Computed values

ordered Ga<sub>0.125</sub>Al<sub>0.875</sub>(11-20) [R-3m], 6.9 Å film; DFT-LDA; work function Φ 4.23 eV